We ran r2SCAN with the coupling to phonons on Rb2BaCu (P-3m1, #164) (spin-orbit: if heavy) and found that its electronic heat capacity coefficient calculated with r2SCAN, after any correction for spin-orbit interaction is 9.13 mJ/(mol K²).
We ran DFT-r2SCAN on AcPaO4 (I4_1/amd, #141) and found that its calculated energy band gap is 3.03 eV.
We ran DFT-r2SCAN on BaSr3Pd2O6 (Pmm2, #25) and found that its cell volume per atom is 15.7 Å3/atom.
When LiBe2AlS4 (Pc, #7) is calculated with HSEsol, the calculated smallest valence-to-conduction band separation at the same k-point is 4.81 eV, the calculated density is 2.28 g/cc and the E_compound − E_competing phases is 36 meV per atom.
When KTmS2 (R-3m, #166) is calculated with DFT-HSE06 (remark: 4f levels left out), the calculated smallest valence-to-conduction band separation at the same k-point is 4.15 eV.
When BAs (P4_2/mnm, #136) is calculated with DFT-r2SCAN, the ΔH_f is 0.03 eV atom⁻¹.
When the (001) surface of NaScSe (P4/nmm) is calculated with r2SCAN+rVV10, the E_surf is 0.29 J m-2.
We ran r2SCANh, of the electrons alone, at long wavelengths on CsRb2Hf3Ge3TaO16 (Cm, #8) and found that its Δn is 0.012 and its n is 1.575.
When Cu9Al3Si (P-43m, #215) is calculated with DFT-r2SCAN, the mean interband contribution to Im ε between 800 and 2500 nm is 55.5, the ⟨σ_abs⟩/V over the 700–1350 nm band for a small sphere in H₂O is 3.1 μm² per μm³ and the ⟨σ_abs⟩/V over the 400–700 nm band for a small sphere in H₂O is 13.3 μm² per μm³.
We ran r2SCAN+U on the (100) CsCuO surface (Pnma, #62) and found that its E_surf is 0.19 J m-2.
We ran DFT-r2SCAN on Sr8Be2GeSi5B4O28 (P-4, #81) and found that its calculated density is 4.14 g/cc, its E_compound − E_competing phases is 34 meV per atom and its cohesive energy is 6.24 eV atom⁻¹.
We ran DFT-PBEsol on Sc6SeS4 (C2/m) and found that its bulk modulus K is 94 GPa.
We ran DFT-r2SCAN on BaSeF (C2/m) and found that its reflectance difference between polarizations at 633 nm is 13 points, its mean interband contribution to Im ε between 800 and 2500 nm is 1.0, its ⟨σ_abs⟩/V over the 700–1350 nm band for a small sphere in H₂O is 26.2 μm² per μm³ and its ⟨σ_abs⟩/V over the 400–700 nm band for a small sphere in H₂O is 2.6 μm² per μm³.
When RbKZrTe3 (C2/m, #12) is calculated with an independent-particle absorption spectrum (r2SCAN+rVV10, shifted to HSE06's gap), the calculated absorption onset relative to the band gap is 0.24 eV, the birefringence at 589 nm is 1.277 and the refractive index at 589 nm is 4.14.
We ran Boltzmann equation in r2SCAN+rVV10 on Tl2BaSnTe4 (Pnma, #62) and found that its mean relative spectral width of the phonon modes at room temperature from Boltzmann transport theory at the r²SCAN level is 28.39 %.
When SbSiTe3 (R-3) is calculated with r2SCAN+rVV10, the calculated density is 5.46 g/cc, the E_compound − E_competing phases is -37 meV per atom and the cohesive energy is 3.16 eV atom⁻¹.
When ScBr3 (P6_3/mcm, #193) (temperature: 300) is calculated with r2SCAN+rVV10, the largest eigenvalue of κ_lat (r2SCAN, phonon BTE, T = 300 K) is 7.80 W/(m·K), the isotope-pure κ_ph at room temperature, averaged over directions (BTE, r2SCAN) is 2.92 W/(m·K), the 4ph scattering rate Γ_4ph normalised by the total rate for heat-carrying modes at room temperature (BTE with r2SCAN force constants) is 28.1 %, the r2SCAN BTE mean free path Λ_50 at 50% thermal conductivity accumulation at room temperature is 24.9 nm, the r2SCAN-BTE κ_l ∥ a at room temperature is 0.45 W/(m·K) and the b-axis lattice thermal conductivity at room temperature from the Boltzmann transport equation with r2SCAN is 0.45 W/(m·K).
We ran rev-vdW-DF2 on PbB2O3F2 (P31m, #157) and found that its calculated density is 6.20 g/cc and its E_compound − E_competing phases is -16 meV per atom.
When PbBiNiNbO6 (R3) is calculated with r2SCAN+U, the rigidity modulus is 47.7 GPa and the Young's modulus E is 127 GPa.
We ran DFT-HSE06 on LiAu (F-43m, #216) and found that its calculated smallest valence-to-conduction band separation at the same k-point is 2.48 eV, its calculated density is 6.56 g/cc and its E_compound − E_competing phases is 498 meV per atom.
When Mg2W3O8 (P213) is calculated with DFT-r2SCAN, the largest eigenvalue of κ_lat (r2SCAN, phonon BTE, T = 300 K) is 8.35 W/(m·K).
When Bi12PtIr15Sb5S15 (R3, #146) is calculated with r2SCAN+rVV10 with the gap of HSE06, with independent particles, the film k at 248 nm is 2.60 and the optical constant n of the film at a wavelength of 248 nm is 2.96.
When the (11-20) Ta2VMn3 surface (P-3m1, #164) (no spin) is calculated with DFT-r2SCAN, the E_surf is 3.30 J m-2.
We ran vdW-DF-cx on BiScS3 (R3m) and found that its calculated density is 5.03 g/cc and its E_compound − E_competing phases is 68 meV per atom.